Simulation summary

Task: estimate the r²SCAN+U+rVV10 result for trigonal ScInVCl6 [P-31c].
Answer: largest sphere-integrated spin magnetic moment 2.48 μB